crystal, symmetry, method, lowest optical vibration at Γ [cm⁻¹]
CaMgMn2O4, "Cmmm, No. 65", r²SCAN, 124